Calculated properties

Crystal	Symmetry	Method	Result
C11H23Cl2NSi2Ti	P-1	r²SCAN+rVV10	Si 3p orbital occupancy per atom 1.6; barycentre of the filled part of the Si 3p band referenced to the valence band edge E_v -4.01 eV; C 2p orbital occupancy per atom 3.3; barycentre of the filled part of the C 2p band referenced to the valence band edge E_v -3.82 eV; Cl 3p orbital occupancy per atom 5.4; barycentre of the filled part of the Cl 3p band referenced to the valence band edge E_v -2.45 eV
BaPd2SbP	I4/mmm	r²SCAN	Ba 5p orbital occupancy per atom 6.0; mean energy of the filled barium 5p states measured from the Fermi level -13.24 eV; Pd 4d orbital occupancy per atom 9.3; mean energy of the filled palladium 4d states measured from the Fermi level -3.05 eV; Sb 5s orbital occupancy per atom 1.7; mean energy of the filled antimony 5s states measured from the Fermi level -9.46 eV
C12H16N2O4Se	C2	r²SCAN+rVV10	C 2p orbital occupancy per atom 2.9; barycentre of the filled part of the C 2p band referenced to the valence band edge E_v -4.11 eV; H 1s orbital occupancy per atom 0.6; barycentre of the filled part of the H 1s band referenced to the valence band edge E_v -5.73 eV; O 2p orbital occupancy per atom 4.9; barycentre of the filled part of the O 2p band referenced to the valence band edge E_v -1.86 eV
MgCoSnO4	Imma	r²SCAN+U	Co 3d orbital occupancy per atom 7.2; barycentre of the filled part of the Co 3d band referenced to the valence band edge E_v -2.44 eV; Sn 5s orbital occupancy per atom 0.6; barycentre of the filled part of the Sn 5s band referenced to the valence band edge E_v -7.22 eV; Sn 5p orbital occupancy per atom 0.9; barycentre of the filled part of the Sn 5p band referenced to the valence band edge E_v -4.91 eV